Calculated properties

uncovered Mo(110) vs. NH₂/NH-terminated amorphous Si₃N₄ (4.3 and 4.3 per nm² respectively), initial uptake of Mo(CO)6 after the inhibitor benzotriazole (100 Pa; a full layer wherever it stays), precursor at 10 Pa
functional: transition-state theory on rev-vdW-DF2//r²SCAN+rVV10 (no better than guessing on published processes)
remark: this method missed its lab check on sticking probabilities; first steps on ideal surfaces, not a film's selectivity; one patch of a glass that a learned potential made; the limits are for a further step that takes 1 s or no time; the slab has a lower form; this approach missed its lab check on selectivity; uptake on Mo(110) is rough
lower limit of log10 of the uptake rate on Mo(110) over that on Si3N4 (250 °C): 14.3
lower limit of log10 of the uptake rate on Mo(110) over that on Si3N4 (350 °C): 9.6
upper limit of log10 of the uptake rate on Mo(110) over that on Si3N4 (250 °C): 17.7
upper limit of log10 of the uptake rate on Mo(110) over that on Si3N4 (350 °C): 15.2